First-principles data

At the DFT (PBEsol) level, Ti6CoNi5 in C2/m (remark: doubtful: the cell and its end members may not have kept one structure) shows a mixing energy relative to TiCo and TiNi in the Immm structure of 3.621 meV atom⁻¹.